Computed values

- Mn₂GaGe (space group #107), (110) surface, 3.8 Å thick film: r2SCAN D(E) averaged from about 0.2 eV below to about 0.2 eV above E_F 0.395 states/eV per atom, spin polarization ratio near the Fermi energy 18.77 %, maximum spin magnetic moment on a single atom 4.124 Bohr magnetons